Calculated properties

## cubic Ca6AlFeO2 (space group Fm-3m, cubic)
MGGAC results
near-Fermi-level density of states (DOS, window half-width ≈ 0.2 eV): 0.384 states/eV per atom
spin polarization ratio near the Fermi energy: 70.30 %
maximum site-projected spin moment: 3.156 μB